{"compound": "CaBiO2Cl", "space_group": "P2_1/m", "method": "r²SCAN", "shear modulus [GPa]": 21, "Young's modulus [GPa]": 55}